Calculated properties

Q: What does AM05 give for Ag2In2SeTe3 (space group C2) (remark: doubtful: the gap is so narrow that the bands may be crossed or inverted)?
A: The calculated bandgap is 0.1 eV.

Q: What does LDA give for KAu2PSe4 (space group I222)?
A: The electron band mass is 0.32 m₀.

Q: What does LDA give for MgHfF₆ (space group R-3, rhombohedral) (remark: doubtful)?
A: The hole eff. mass (directional harmonic avg.) is 3.336 m₀.

Task: estimate the r²SCAN result for NbGa3 (space group I4/mmm) (-0.8% uniaxial strain along [001]) (remark: without LO-TO splitting).
Answer: highest phonon wavenumber at q = 0 (without LO–TO splitting) 248 cm-1

Q: What does GGA-PBEsol give for KBaSb (space group F-43m, cubic)?
A: The min. optical phonon freq. at Γ (imag. as negative) is 93.66 cm-1, the orientationally averaged electronic relative permittivity εr,∞ is 6.262, the κl,avg (300 K) is 2.655 W m-1 K-1, the κl,avg (300 K, no isotope scattering) is 2.664 W m-1 K-1, the isotropically averaged refractive index n(λ → ∞) is 2.502 and the optical birefringence (extraordinary minus ordinary) is 0.000.

Task: estimate the SevenNet-0 (machine-learned potential) result for Sr₂Sc₃InO₈ (space group Cm, monoclinic) (+2.25% biaxial (100) strain at constant perpendicular cell length).
Answer: total energy per atom referenced to zero strain 11.98 meV/atom and direction-averaged in-plane stress σip (positive for tension) 6.197 GPa

Q: What does PET-OMat-S (machine-learned potential) give for Co₂As₂O₇ (space group C2/m, monoclinic) (pressure: 15 GPa) (remark: without LO-TO splitting)?
A: The highest phonon wavenumber at q = 0 (without LO–TO splitting) is 1020 cm-1.

Task: estimate the LDA+SOC result for ordered TiSi₀.₅Ge₀.₅ (space group P2/m, monoclinic).
Answer: calculated bandgap 0.0 eV

Q: What does LDA+U give for RbCuS (space group Cmcm, orthorhombic)?
A: The calculated bandgap is 1.8 eV.

Q: What does GGA-PBEsol give for LaPtIrGe₂ (space group I-4m2, tetragonal) (remark: without LO-TO splitting)?
A: The highest phonon wavenumber at q = 0 (without LO–TO splitting) is 252 cm-1.

Q: What does GGA-PBEsol give for MgPd₅ (space group P-62m, hexagonal) (same cell size and shape as RuPd₅) (remark: without LO-TO splitting)?
A: The highest phonon wavenumber at q = 0 (without LO–TO splitting) is 286 cm-1.

Task: estimate the r²SCAN result for NbNiAl₂ (space group Pmmn, orthorhombic).
Answer: λe-ph 0.485 and conduction-electron mean free path at room temperature 2.694 nm